| Compound | Space group | Method | Density of states within about 0.4 eV of the Fermi level [states/eV per atom] |
|---|---|---|---|
| ordered Ge1.5Si2.5C3 | P1 | mBEEF | 0.102 |